r²SCAN predicts that TaNbW2C2N2 in Pmm2 (under biaxial strain of +4.5% in the (001) plane) has a cell length a of 2.988 Å, a b lattice parameter of 3.068 Å, a c lattice constant of 9.946 Å, a crystal density of 12.63 g/cc, a mean distance to the closest neighbouring atom of 2.232 Å and a shortest Ta–X distance (X in the first shell) of 2.207 Å.
PBEsol predicts that Be3ZnS3Se in R3m has a cell length a of 3.556 Å, a c lattice constant of 35.26 Å, a crystal density of 3.452 g/cc and a mean distance to the closest neighbouring atom of 2.146 Å.